Calculated properties

[HSE06 on r2SCAN geometries] initially bare Si(100), with buckled dimers (p(2×2)), then modified (added HCl: 0.8 per nm²), recoil ejection of H from the surface, kick along the outward normal to the H atom, which has 1 H-Si bond to the surface and lies 0.49 Å below the highest atom, 1.18 nm² cell at 0 K (remark: the same calculation in r2SCAN missed its lab check on differences between elements' cohesive energies): unrelaxed binding energy of H (cost of removal as a neutral atom, all atoms fixed) = 3.47 eV
[HSE06 on r2SCAN geometries] hydroxylated α-Al2O3(0001), with 15.3 bridging OH per nm², then modified (OH replaced by Cl: 15.3 per nm²), recoil ejection of Al2Cl5 from the surface, Al₂Cl₅ recoiling as a unit along the outward normal, bound to the surface by 2 Al–Cl bonds, its Al initially 1.71 Å below the uppermost atom, 1.37 nm² supercell at 0 K (remark: not checked against measurements): frozen-fragment dissociation energy for loss of neutral Al₂Cl₅ = 4.88 eV
[RPBE on r2SCAN geometries] fluorinated m-HfO₂(1̄11) slab with F coverage of 18.3 nm⁻², recoil ejection of HfF from the surface, collective outward-normal kick to HfF including bridging ligands, 4 Hf-O, 3 Hf-F and 1 F-Hf surface bonds, Hf 2.72 Å below the highest atom, 1.31 nm² cell, 0 K (remark: not checked against measurements): frozen-fragment dissociation energy for loss of neutral HfF = 16.87 eV
[RPBE on r2SCAN geometries] Si0.5Ge0.5(100)-(2×1), with one H on each dimer atom, recoil ejection of SiH from the surface, kick 50° from the outward normal at a random open azimuth to the group SiH as a whole, which has 3 Si-Ge bonds to the surface and whose Si lies 1.47 Å below the highest atom, 1.22 nm² cell at 0 K (remark: not checked against measurements): frozen-fragment dissociation energy for loss of neutral SiH = 5.66 eV
[r2SCAN+rVV10 on r2SCAN geometries] 2D MoS₂ (one layer) with added Cl at 2.9 nm⁻², recoil ejection of Cl from the surface, chlorine at the very top of the slab, attached through 1 Cl–Mo bond, recoiling perpendicularly outward, 0 K, 1.40 nm² cell (remark: not checked against measurements): unrelaxed binding energy of Cl (cost of removal as a neutral atom, all atoms fixed) = 3.28 eV
[PBEsol on r2SCAN geometries] initially bare TiN(100), then modified (added O: 11.2 per nm²), recoil ejection of Ti from the surface, kick along the outward normal to the Ti atom, which has 1 Ti-N and 4 Ti-O bonds to the surface and lies 0.42 Å below the highest atom, 0.71 nm² cell at 0 K (remark: not checked against measurements; the free atom's calculated spin isn't the real one's): unrelaxed binding energy of Ti (cost of removal as a neutral atom, all atoms fixed) = 19.29 eV
[r²SCAN] surface obtained by adding 11.2 Cl atoms per nm² to bare Cu(110), recoil ejection of Cl from the surface, PKA: outermost Cl with 2 Cl–Cu bonds to the surface, direction: outward normal, cell: 0.72 nm², temperature: 0 K (remark: this method missed its lab check on differences between elements' cohesive energies): unrelaxed binding energy of Cl (cost of removal as a neutral atom, all atoms fixed) = 3.52 eV
[HSE06 on r2SCAN geometries] AlN(101̄0) with one OH on each top Al and one H on each top N, recoil ejection of Al(OH) from the surface, Al(OH) recoiling as a unit along the outward normal, bound to the surface by 3 Al–N bonds, its Al initially 2.16 Å below the uppermost atom, 0.93 nm² supercell at 0 K (remark: not checked against measurements): frozen-fragment dissociation energy for loss of neutral Al(OH) = 9.72 eV
[PBEsol on r2SCAN geometries] bare β-Si3N4(10-10), recoil ejection of Si from the surface, Si atom 0.08 Å below the topmost atom, with 3 Si-N bonds to the surface, recoil along the outward surface normal, 1.32 nm² cell, 0 K (remark: not checked against measurements): unrelaxed binding energy of Si (cost of removal as a neutral atom, all atoms fixed) = 13.89 eV
[RPBE on r2SCAN geometries] rearranged form of fluorinated wurtzite ZnO(10-10), with F, recoil ejection of ZnF from the surface, kick along the outward normal to the group ZnF as a whole with ligands that it shared with its neighbours, which has 3 Zn-F, 1 Zn-O and 1 F-Zn bonds to the surface and whose Zn lies 1.34 Å below the highest atom, 1.34 nm² cell at 0 K (remark: not checked against measurements): frozen-fragment dissociation energy for loss of neutral ZnF = 5.94 eV
[RPBE on r2SCAN geometries] initially bare Al(110), then modified (added O: 1.1 per nm²), recoil ejection of AlO from the surface, kick along the outward normal to the group AlO as a whole with ligands that it shared with its neighbours, which has 6 Al-Al and 2 O-Al bonds to the surface and whose Al lies 0.43 Å below the highest atom, 0.90 nm² cell at 0 K (remark: the same calculation in r2SCAN missed its lab check on differences between elements' cohesive energies): frozen-fragment dissociation energy for loss of neutral AlO = 4.81 eV
[RPBE on r2SCAN geometries] surface obtained by adding 7.1 F atoms per nm² to bare W(110), recoil ejection of WF from the surface, WF with its shared ligands kicked outward normal to the surface, its W bonded to 10 surface W and 1 surface F atoms, its F atoms making 1 bonds to surface W, W 1.55 Å under the uppermost atom, 0.85 nm², 0 K (remark: the same calculation in r2SCAN missed its lab check on differences between elements' cohesive energies): frozen-fragment dissociation energy for loss of neutral WF = 8.58 eV
[HSE06 on r2SCAN geometries] initially bare α-quartz SiO2(0001), closed by siloxane bridges, then modified (added HCl: 3.5 per nm²), recoil ejection of OH from the surface, kick along the outward normal to the group OH as a whole, which has 1 O-Si bond to the surface and whose O lies 0.72 Å below the highest atom, 1.44 nm² cell at 0 K (remark: not checked against measurements): frozen-fragment dissociation energy for loss of neutral OH = 5.88 eV
[RPBE on r2SCAN geometries] Mo(110), with half a layer of O in threefold hollows (2×1), then modified (added F: 7.2 per nm²), recoil ejection of MoO from the surface, kick along the outward normal to the group MoO as a whole with ligands that it shared with its neighbours, which has 10 Mo-Mo, 1 Mo-F, 1 Mo-O and 2 O-Mo bonds to the surface and whose Mo lies 1.42 Å below the highest atom, 1.12 nm² cell at 0 K (remark: the same calculation in r2SCAN missed its lab check on differences between elements' cohesive energies): frozen-fragment dissociation energy for loss of neutral MoO = 9.22 eV
[r²SCAN] bare IrO2(110), recoil ejection of O from the surface, kick along the outward normal to the O atom, which has 2 O-Ir bonds to the surface and is outermost, 1.20 nm² cell at 0 K (remark: not checked against measurements; r2SCAN probably overstates the slab's magnetism): unrelaxed binding energy of O (cost of removal as a neutral atom, all atoms fixed) = 5.59 eV
[HSE06 on r2SCAN geometries] initially clean asymmetric-dimer Ge(100)-p(2×2) with HF added to a coverage of 1.6 × 10¹⁴ cm⁻², recoil ejection of GeF from the surface, GeF recoiling as a unit along the outward normal, bound to the surface by 3 Ge–Ge bonds, its Ge initially 1.68 Å below the uppermost atom, 1.28 nm² supercell at 0 K (remark: the same calculation in r2SCAN missed its lab check on differences between elements' cohesive energies): frozen-fragment dissociation energy for loss of neutral GeF = 5.07 eV